DFT results

## Ti4C2TeSe3 (space group Amm2)
PET-MAD-S 1.6 (machine-learned potential) results
remark: doubtful: it includes the strain energy of another functional's geometry
E_f: -0.8 eV/atom

## monoclinic Cs₃RbAs₄O₈ (space group Pm)
PBE+D3(BJ) results
E_f: -1.5 eV/atom